IrTiHf in Imma, No. 74 by r2SCAN meta-GGA => absorption of a small sphere in water (400 to 700 nm) 12 μm²/μm³, absorption of a small sphere in water (700 to 1350 nm) 4.0 μm²/μm³
Cr2MnSbO8 in Cmmm, No. 65 by r2SCAN+U => absorption of a small sphere in water (400 to 700 nm) 4.2 μm²/μm³, absorption of a small sphere in water (700 to 1350 nm) 4.0 μm²/μm³
Y3PdSn3Ge2 in P-62m by r2SCAN meta-GGA => absorption of a small sphere in water (400 to 700 nm) 14 μm²/μm³, absorption of a small sphere in water (700 to 1350 nm) 6.0 μm²/μm³
La2RhAuCd4 in Amm2 by r2SCAN meta-GGA => absorption of a small sphere in water (400 to 700 nm) 15 μm²/μm³, absorption of a small sphere in water (700 to 1350 nm) 6.2 μm²/μm³
LaRh6GeSb3 in P-6m2 by r2SCAN meta-GGA => absorption of a small sphere in water (400 to 700 nm) 14 μm²/μm³, absorption of a small sphere in water (700 to 1350 nm) 4.7 μm²/μm³
Sn4Ga4Sr3 in Immm, No. 71 by r2SCAN meta-GGA => absorption of a small sphere in water (400 to 700 nm) 14 μm²/μm³, absorption of a small sphere in water (700 to 1350 nm) 7.0 μm²/μm³
Ag4AuTe5 in I4/m by r2SCAN+rVV10 => absorption of a small sphere in water (400 to 700 nm) 30 μm²/μm³, absorption of a small sphere in water (700 to 1350 nm) 2.5 μm²/μm³
Mg7Sr2 in R-3m, No. 166 by r2SCAN meta-GGA => absorption of a small sphere in water (400 to 700 nm) 21 μm²/μm³, absorption of a small sphere in water (700 to 1350 nm) 3.9 μm²/μm³
Ag3TeS4 in I-42m, No. 121 by r2SCAN+rVV10 => absorption of a small sphere in water (400 to 700 nm) 14 μm²/μm³, absorption of a small sphere in water (700 to 1350 nm) 3.2 μm²/μm³
RhRu3 in P-6m2, No. 187 by r2SCAN meta-GGA => absorption of a small sphere in water (400 to 700 nm) 5.5 μm²/μm³, absorption of a small sphere in water (700 to 1350 nm) 2.5 μm²/μm³
RhCuGa4 in I41/amd by r2SCAN meta-GGA => absorption of a small sphere in water (400 to 700 nm) 19 μm²/μm³, absorption of a small sphere in water (700 to 1350 nm) 2.5 μm²/μm³
RhNbTa2 in P42/mmc, No. 131 by r2SCAN meta-GGA => absorption of a small sphere in water (400 to 700 nm) 9.3 μm²/μm³, absorption of a small sphere in water (700 to 1350 nm) 2.8 μm²/μm³
SnPt4Sc2Si in Amm2, No. 38 by r2SCAN meta-GGA => absorption of a small sphere in water (400 to 700 nm) 12 μm²/μm³, absorption of a small sphere in water (700 to 1350 nm) 5.6 μm²/μm³
Sc2Au2Al in P4/mbm by r2SCAN meta-GGA => absorption of a small sphere in water (400 to 700 nm) 20 μm²/μm³, absorption of a small sphere in water (700 to 1350 nm) 4.3 μm²/μm³
TaV2Mo8 in C2/m by r2SCAN meta-GGA => absorption of a small sphere in water (400 to 700 nm) 9.9 μm²/μm³, absorption of a small sphere in water (700 to 1350 nm) 3.7 μm²/μm³
La2Pd5Cu5 in Pmmm by r2SCAN meta-GGA => absorption of a small sphere in water (400 to 700 nm) 17 μm²/μm³, absorption of a small sphere in water (700 to 1350 nm) 4.3 μm²/μm³